Simulation summary

compound & symmetry & case & theory & remark & maximum zone-center phonon frequency (no LO-TO splitting) [cm-1] \\
\hline
K1 Li1 O2 Zn1 & #156 & - & MACE-MPA-0 (machine-learned potential) & without LO-TO splitting & 499 \\
AlB4As5 & R3m & - & r²SCAN & without LO-TO splitting & 689 \\
Co1 Ge1 V1 & #194 & (0001) plane strained biaxially by -2.4% & GGA-PBEsol & without LO-TO splitting & 336 \\
TiRh2Ni & P4/mmm & - & r²SCAN & without LO-TO splitting & 248 \\
Na2 Nb1 O4 Tl1 & #121 & (001) plane strained biaxially by -3% & AM05 & without LO-TO splitting & 796 \\
ordered CsAcSe0.5S1.5 & #6 & -0.8% [100] uniaxial strain & GGA-PBEsol & without LO-TO splitting & 227 \\
Ga3 Ge1 Mg6 Si2 & #5 & (001) plane strained biaxially by -2.4% & PET-OMAD-S (machine-learned potential) & without LO-TO splitting & 345 \\
In3GaAlN5 & Cm & - & GGA-PBEsol & without LO-TO splitting & 684 \\
ordered Mo0.375W0.625 & #25 & - & GGA-PBEsol & without LO-TO splitting & 280 \\
B5P2As2Sb & R3m & - & GFN1-xTB (tight binding) & without LO-TO splitting & 777 \\
Ag1 Al2 Sc3 & #123 & - & HSE & without LO-TO splitting & 287 \\
Si1 Te1 & #36 & (010) plane strained biaxially by -1% & HSE06+D3(BJ) & without LO-TO splitting & 554 \\